Simulation summary

Within ωB97M-V//r2SCAN+rVV10, the reaction H2Se(g) → SeH* + H* (dissociative adsorption; SeH goes to the Ga atom and H to the Sb atom) at two bonded surface atoms (bare Ga and bare Sb) on bare GaSb(110) (1.58 nm² slab cell) (remark: not checked against measurements) is found to have an adsorption energy before reaction (negative if bound) of -0.72 eV and a reaction energy (from the separated reactants to the product) of -0.98 eV.
polar orthorhombic (Pca21) HfO2 with Ti on 12.5% of the cation sites (clamped to the polar phase's (111) plane at -2% biaxial strain, in its own lowest orientation, one quasi-random Hf28Ti4O64 cell) was studied in LDA (remark: not checked against measurements), where its shortest edge of the pseudocubic cell equals 4.901 Å, its middle edge of the pseudocubic cell equals 4.934 Å and its longest edge of the pseudocubic cell equals 5.110 Å.